Compound  Space group  System  Functional  Remark  Result
Ni5Pd4  #139  neutral V_Pd, nickel-rich, 27 atoms/cell  HSE06  doubtful: it includes the strain energy of another functional's geometry  formation energy -0.46 eV
stannite-type CZGeSe  -  As_Se, site fraction 1/16  r²SCAN  -  computed E_gap (HOMO-LUMO) 0.000 eV
BIn2LaRu2  #123  C_B, site fraction 1/4  PET-OMat-S (machine-learned potential)  -  substitutional energy 1.04 eV
C2Ge3(110)  #44  film thickness 11.4 Å  r²SCAN  -  EA 4.48 eV
Ca3Pt4Si2  #12  As_Si, site fraction 1/6  HSE06  -  electronic DOS in a window of about ±0.4 eV centered on the Fermi energy 0.366 states/eV per atom
Cu3Mg2Pd3  #47  -  BEEF-vdW  -  electronic DOS in a window of about ±0.4 eV centered on the Fermi energy 0.244 states/eV per atom
Na2NiO2  #36  -  PBEsol+DMFT  -  highest long-lived on-site d-electron moment in the paramagnetic (PM) phase 1.813 Bohr magnetons; instantaneous d-shell moment (maximum over sites) 1.887 Bohr magnetons
Ge2RuZr2  #127  -  r²SCAN  -  a 6.474 angstrom; cell parameter along the c axis 4.168 angstrom; volumetric mass density 8.151 g cm⁻³; nearest-neighbor distance averaged over all atoms 2.590 angstrom; smallest interatomic separation 2.508 angstrom